{"formula": "Hf-site K in amorphous Hf41Si11N48", "case": "average over sites", "xc": "DFT-r2SCAN", "remark": "not checked against measurements; a learned potential made the glass; some hops differ from the host atom's; sites were chosen for an easy hop of the host's atom", "vacancy binding energy, Eb, with a neighbouring Hf vacancy (positive if attractive) [eV]": 0.38}